tetragonal GeO$_{2}$(001) surface, 5.8 Å film / DFT-PBEsol / ionisation energy: 8.20 eV
In2 S1 Se1 (space group P$\bar{3}$m1), ultrathin sheet, 3 layers / HSE06@PBE (remark: doubtful) / ionisation energy: 6.01 eV